{"compound": "rhombohedral Zr2WTi2C5", "space_group": "#166", "system": "Si on the C site (next to 6 Ti), site fraction 1/20", "method": "PBEsol", "substitution energy E_sub [eV]": 2.40}
{"compound": "rhombohedral In3Bi3Se8", "space_group": "#166", "system": "Si on the Bi site, site fraction 1/6", "method": "PBEsol", "substitution energy E_sub [eV]": 0.65}
{"compound": "tetragonal ordered MgIn0.8Ga0.2", "space_group": "#123", "system": "Pb on the In site (site 2 of 2), site fraction 1/16", "method": "r²SCAN", "remark": "doubtful", "substitution energy E_sub [eV]": 0.17}
{"compound": "D022 TaPd3", "space_group": "I4/mmm", "system": "Mo substituting for Pd (site 1 of 2), 1 in 27", "method": "LDA", "remark": "doubtful: it includes the strain energy of another functional's geometry", "substitution energy E_sub [eV]": 1.63}
{"compound": "rhombohedral Na3HgF6", "space_group": "#146", "system": "In on the Hg site, site fraction 1/4", "method": "PET-OMat-S (machine-learned potential)", "substitution energy E_sub [eV]": -5.99}
{"compound": "monoclinic In2Ge2O7", "system": "Si on the Ge site, site fraction 1/6", "method": "LDA", "remark": "doubtful: it includes the strain energy of another functional's geometry", "substitution energy E_sub [eV]": -3.86}
{"compound": "monoclinic Al2Te2BrI", "space_group": "#8", "system": "As on the Te site (site 1 of 2), site fraction 1/12", "method": "PET-OMAD-S+D3(BJ) (machine-learned potential)", "substitution energy E_sub [eV]": 0.88}
{"compound": "orthorhombic CaTiO3", "space_group": "#62", "system": "Mg on the Ca site, site fraction 1/8", "method": "PBEsol", "substitution energy E_sub [eV]": 1.78}
{"compound": "Fe3Pt5", "space_group": "P2/m", "system": "Al substituting for Fe (next to 2 Fe and 10 Pt), 1 in 12", "method": "PBEsol", "substitution energy E_sub [eV]": -1.81}
{"compound": "tetragonal CdGa2SnAs4", "space_group": "#121", "system": "Bi on the Sn site, site fraction 1/5", "method": "PBEsol", "remark": "doubtful", "substitution energy E_sub [eV]": 1.12}
{"compound": "triclinic Li4MoO5", "space_group": "#2", "system": "H on the O site (site 2 of 5), site fraction 1/20", "method": "r2SCAN+D3(BJ)-ATM", "substitution energy E_sub [eV]": 4.04}
{"compound": "B20 CoSi", "space_group": "P213", "system": "Cd substituting for Si, 1 in 16", "method": "r2SCAN+rVV10", "substitution energy E_sub [eV]": 3.02}
{"compound": "InTe-II", "system": "Ir on the In site, site fraction 1/16", "method": "PBEsol", "remark": "doubtful", "substitution energy E_sub [eV]": 0.66}
{"compound": "tetragonal Rb2MnF5", "space_group": "#123", "system": "Co on the Mn site, site fraction 1/4", "method": "BEEF-vdW", "remark": "doubtful: it includes the strain energy of another functional's geometry", "substitution energy E_sub [eV]": 2.83}
{"compound": "cubic AgBC4N4", "space_group": "#215", "system": "As on the C site, site fraction 1/16", "method": "PBEsol", "substitution energy E_sub [eV]": 2.68}
{"compound": "NbRu2Al", "space_group": "Fm-3m", "system": "Cr substituting for Al, 1 in 8", "method": "MACE-MPA-0 (machine-learned potential)", "substitution energy E_sub [eV]": 2.46}